Computed values

Crystal	Case	Functional	Remark	Result
bond scission of adsorbed CH2C(N)CHO that gives CH2C(N)CO* and H* on copper (111)	-	rev-vdW-DF2	not checked against measurements	reaction energy with each species adsorbed separately 0.89 eV
the reaction cyclo[CH(O)CH2CH2CHCHCH]* + O* → cyclo[CCHCH(O)CH2CH2CH]* + OH* on Ru(0001)	-	RPBE//rev-vdW-DF2	not checked against measurements	reaction energy with each species adsorbed separately 0.73 eV
elementary step SiHCl* → SiCl* + H* on the Si-terminated (011) surface of MnP-type RhSi (axes b < a < c)	-	rev-vdW-DF2	not checked against measurements	reaction energy with each species adsorbed separately 0.07 eV
conversion of adsorbed CH3CCCCH2 and adsorbed oxygen into adsorbed CH3CCCCH and adsorbed OH on Mo(110)	-	optB88-vdW//rev-vdW-DF2	not checked against measurements	reaction energy with each species adsorbed separately 0.49 eV
amorphous hydrogenated silicon carbide (a-SiC:H) containing 42 at.% hydrogen (Si40C44H60 model)	reaction Si-C + H2O → Si-OH + H-C of one molecule with one Si-C bond, at one 1.9 Å bond picked as typical, with the attacked Si bonded to 4 C, and the leaving C to 2 H and 2 Si at angles of 106°, 108° and 109° to the bond	PBE0-D3(BJ) on r²SCAN+rVV10 geometries	the same calculation in r2SCAN+rVV10 missed its lab check on reaction energies; the glass is a bond-switching model	reaction energy ΔE referenced to the isolated molecule and the bare glass, negative if favorable 0.93 eV
the reaction SiH3SiHSiH3* → SiH3SiH* + SiH3* on Si-terminated hexagonal MoSi2(10-11)	-	rev-vdW-DF2	not checked against measurements; the surface itself rearranges	reaction energy with each species adsorbed separately -0.96 eV
the reaction Rh(hfac)* + O* → Rh* + CF3C(O)2CHC(CF3)O* on Rh(211)	hfac: hexafluoroacetylacetonate	optB88-vdW//rev-vdW-DF2	this method puts whole depositions too far uphill	reaction energy with each species adsorbed separately 0.93 eV
Si(111) with one H bonded to every outermost Si atom	etch step (*Si)GeCl3 + H(g) → *Si• + GeHCl3(g) (H• breaking the last Ge-Si back bond, from the Ge side), 1.15 nm² cell	HSE06-D3(BJ)//r²SCAN+rVV10 with a CCSD(T) cluster correction	not checked against measurements; its electronic state is in doubt	ΔE from separated reactants to adsorbed products, prior to desorption -0.80 eV; ΔE_des of the gaseous product 0.41 eV
amorphous SiO2 with 4.1 Si-CH3 per nm²	etch step (*O)3Si(CH3) + HF(g) + NH3(g) → (*O)2SiF(CH3) + *OH + NH3(g) (HF breaking the Si-O back bond, with NH3 as the proton's relay), at the Si that starts bonded to O at 1.61, O at 1.64, O at 1.66 and C at 1.84 Å, whose 1.66 Å bond breaks, 1.45 nm² cell	rev-vdW-DF2//r²SCAN+rVV10	not checked against measurements; may include the release of crowding strain; one patch of a glass that a learned potential made; one site of one small amorphous model	relative energy of the separated products (separated reactants = 0) -1.59 eV; reaction energy before product desorption (relative to isolated reactants) -2.34 eV
TiN (100), bare	reaction MoCl5 → MoCl4* + Cl* at a full inhibitor layer of butylamine (bound by BuNH2 → C4H10N* + ½ H2; 5.6 per nm²), 1.78 nm² cell	optB88-vdW//r²SCAN+rVV10	not checked against measurements; a product has no bond to the surface, and might desorb	energy of the adsorbed products relative to the separated reactants -1.68 eV
amorphous HfO2 surface with an OH density of 6.7 nm⁻²	reaction O-H* + HfCp(OMe)3 → O-Hf(C5H5)(OMe)2* + MeOH (HfCp(OMe)3 = (cyclopentadienyl)trimethoxohafnium), 1.19 nm² cell	optB88-vdW//r²SCAN+rVV10	not checked against measurements; includes a surface proton's move; one patch of a glass that a learned potential made	energy of the adsorbed products relative to the separated reactants -1.89 eV; overall energy change of reaction from isolated reactants to isolated products -1.35 eV; energy required to desorb the gaseous product 0.54 eV
(0001) surface of β-Si3N4 terminated by NH2 (6.0 nm⁻²) and NH (6.0 nm⁻²)	etch step (*N)2SiF2 + COF2(g) → (*N)SiF3 + *N(COF) (COF2 breaking the Si-N back bond; once the site has reacted with 1 HF; the site also has a dative bond to *NH2), 1.50 nm² cell	rev-vdW-DF2//r²SCAN+rVV10	not checked against measurements; other bonds change too	reaction energy at the most favourable site found (product relative to separated reactants) -0.72 eV
amorphous Al2O3 with 7.2 OH per nm²	reaction CF3COOH → O2CCF3* + H*, 1.11 nm² cell	ωB97M-V//r²SCAN+rVV10	not checked against measurements; one patch of a glass that a learned potential made; other bonds change too; the product is barely a minimum; the slab has a lower form	energy of the adsorbed products relative to the separated reactants -1.22 eV
bare W(110) slab	reaction HfCp(NMe2)3 → C11H22HfN3* + H* (by C-H scission; HfCp(NMe2)3 = (cyclopentadienyl)tris(dimethylamido)hafnium) at a full inhibitor layer of 2,2,6,6-tetramethyl-3,5-heptanedione (enol) (bound by Hthd → C11H19O2* + ½ H2; 1.3 per nm²), 1.48 nm² cell	rev-vdW-DF2//r²SCAN+rVV10	not checked against measurements; a product has no bond to the surface, and might desorb	energy of the adsorbed products relative to the separated reactants 0.13 eV
bond-breaking step that turns adsorbed Al(CH3)ClF into adsorbed Al(CH3)F plus chlorine adatom on Al/Ir-terminated IrAl(110)	-	rev-vdW-DF2	this method puts whole depositions too far uphill	reaction energy with each species adsorbed separately 0.07 eV
(111) surface of iridium carrying 8.8 F per nm² on the terrace	etch step *IrF3 + *F → IrF4(g) (the Ir is an adatom, and takes F from the terrace), 1.02 nm² cell	RPBE//r²SCAN+rVV10	not checked against measurements	ΔE to the adsorbed final state, prior to desorption 0.74 eV; ΔE_r to the lowest-energy adsorbed product found 0.66 eV
SiH2I* → SiH2* + I* on the Si-terminated CoSi2(111) surface	-	RPBE//rev-vdW-DF2	not checked against measurements	reaction energy with each species adsorbed separately -0.27 eV
reaction Al(iPr-amd)Cl2* → Al(iPr-amd)Cl* + Cl* on Al-terminated θ-CuAl2(001)	iPr-amd: N,N'-diisopropylacetamidinate	RPBE//rev-vdW-DF2	this method puts whole depositions too far uphill	reaction energy with each species adsorbed separately -0.55 eV
Al(N(CH3)2)2(Me-amd)* → Al(N(CH3)2)2* + Me-amd* on the Al/Co-terminated CoAl(110) surface	Me-amd: N,N'-dimethylacetamidinate	rev-vdW-DF2	this method puts whole depositions too far uphill	reaction energy with each species adsorbed separately -0.55 eV
the reaction AlH(CH3)2* → AlH(CH3)* + CH3* on Al-terminated Al3Ti(110)	-	r²SCAN+rVV10//rev-vdW-DF2	this method puts whole depositions too far uphill	reaction energy with each species adsorbed separately 0.12 eV
otherwise adsorbate-free Si0.5Ge0.5(001) 2×1 surface, epitaxially strained to Si (−2.0%)	reaction SiHCl2* → SiCl2* + H* (decomposition of an adsorbed fragment; the group's H moves to a surface Si atom that is three or more bonds from its site, and its Si atom bonds to a surface Ge atom that is two bonds from its site) at the two atoms of one dimer (Si-SiHCl2 and Si-H), 2.36 nm² cell	RPBE//r²SCAN+rVV10	not checked against measurements; one random arrangement of the alloy; the reference surface relaxed to a lower form	energy change of the reaction -0.36 eV
the reaction AlH(CH3)Cl* → AlHCl* + CH3* on Al/Ni-terminated NiAl(110)	-	r²SCAN+rVV10//rev-vdW-DF2	this method puts whole depositions too far uphill	reaction energy with each species adsorbed separately 0.51 eV
model of the native oxide film on cobalt, wurtzite CoO(0001) with bridging OH at a surface density of 5.7 nm⁻²	reaction O-H* + SiMe3(NMe2) → O-SiMe3* + HNMe2 (SiMe3(NMe2) = (dimethylamino)trimethylsilane), 1.40 nm² cell	HSE06-D3(BJ)//r²SCAN+rVV10	not checked against measurements	energy of the adsorbed products relative to the separated reactants -1.30 eV; overall energy change of reaction from isolated reactants to isolated products -0.88 eV; energy required to desorb the gaseous product 0.42 eV
protonation of adsorbed acac by HCOOH* to form Hacac* and HCOO* on Ni(111)	Hacac: acetylacetone (enol), acac: acetylacetonate	optB88-vdW//rev-vdW-DF2	not checked against measurements	reaction energy with each species adsorbed separately -0.29 eV